P-6m2 WN(10-12) on Cmc21 Gd3GaO6(110) / r²SCAN+rVV10 (remark: this method failed a lab check: work of separation) / work of separation W_sep 2.38 J/m^2
film of ZnSe₂(110) on CuInSe₂(101) / r²SCAN+rVV10 with HSE06 band edges / valence band lineup (film measured from the substrate) 0.261 eV / conduction band lineup (film measured from the substrate) 1.17 eV
Cu(100) on Zr₃GeO₈(001) / r²SCAN+rVV10 with HSE06 band edges (remark: this method failed a lab check: a barrier's change between two metals on one substrate) / electron injection barrier 1.32 eV / hole injection barrier 4.40 eV
film of Na₂O(111) on Sb₂Te₃(0001) / r²SCAN+rVV10 with HSE06 band edges / valence band lineup (film measured from the substrate) -0.262 eV / conduction band lineup (film measured from the substrate) 3.12 eV